Computed values

Ba$_{2}$AlTaS$_{6}$ (space group R$\bar{3}$m, no. 166) | r2SCAN | rate of change of the band gap with pressure: -30.8 meV/GPa | computed dE_g/d ln V: 1.91 eV | computed slope of the minimum direct gap vs. ln(V/V$_{0}$): 1.91 eV | B: 61.8 GPa
HfZrCSe (space group P6$_{3}$mc, no. 186) | r2SCAN | imaginary part of the interband dielectric function at 3 eV: 7.7 | imaginary part of the interband dielectric function at 5 eV: 10
MgMnSnCl6 (space group P-31c) | r2SCAN+U+rVV10 | minimum magnesium–chlorine bond distance d$_{min}$: 2.50 angstrom | minimum manganese–chlorine bond distance d$_{min}$: 2.53 angstrom | minimum tin–chlorine bond distance d$_{min}$: 2.85 angstrom
Fr3Cu3Sb2 (space group R-3m) | r2SCAN+rVV10 | conduction-band effective mass: 0.36 m0
C$_{8}$H$_{16}$N$_{2}$O$_{2}$S$_{2}$ (space group P2$_{1}$/c, no. 14) | r2SCAN+rVV10 shifted to the HSE06 gap | long-wavelength refractive index: 1.72 | high-frequency dielectric constant ε$_{∞}$: 2.97 | refractive index at a wavelength of 589 nm: 1.77 | long-wavelength birefringence: 0.178 | birefringence Δn at 589 nm: 0.228 | V-number: 19
Hg$_{2}$BeTe$_{3}$ (space group Cmc2$_{1}$, no. 36) | r2SCAN+rVV10 | hole effective mass along a: 0.27 m0 | m$_{h}$* (∥ b): 0.59 m0 | hole effective mass along the c axis: 0.96 m0
CaLaNiGa (space group Amm2, no. 38) | r2SCAN | bulk modulus B$_{0}$: 46 GPa
RbMg(NH)(NH$_{2}$) (space group Pnma, no. 62) | r2SCAN+rVV10 shifted to the HSE06 gap | index of refraction along a at a wavelength of 589 nm: 1.73 | index of refraction along b at a wavelength of 589 nm: 1.75 | refractive index n$_{c}$ at 589 nm: 1.79
LaFe$_{2}$GeP (space group I4mm, no. 107) | r2SCAN | elastic constant C$_{11}$: 193 GPa | elastic constant C$_{12}$: 50.9 GPa | elastic constant C$_{13}$: 68.9 GPa | elastic constant C$_{33}$: 86.9 GPa | elastic constant C$_{44}$: 77.0 GPa | elastic constant C$_{66}$: 70.5 GPa
La$_{4}$RuZn$_{2}$ (space group C2/m, no. 12) | r2SCAN | n(La 5d) per atom summed over filled states: 2.4 | mean energy of the filled lanthanum 5d states measured from the Fermi level: -1.48 eV | n(La 4f) per atom summed over filled states: 0.2 | mean energy of the filled lanthanum 4f states measured from the Fermi level: -1.36 eV | n(Ru 4d) per atom summed over filled states: 7.3 | mean energy of the filled ruthenium 4d states measured from the Fermi level: -2.10 eV
Ce₂PbNa₃S₆ (space group C2/m) | r2SCAN | atomic volume: 24 A^3/atom
NaP$_{4}$N$_{7}$ (space group C2/c, no. 15) | r2SCAN | electric field gradient V$_{zz}$ at Na: -0.38 ×10²¹ V/m² | Na-site field-gradient asymmetry parameter: 0.98 | magnitude of e²qQ/h at the Na site: 0.966 MHz | highest nuclear quadrupole resonance frequency of sodium: 0.554 MHz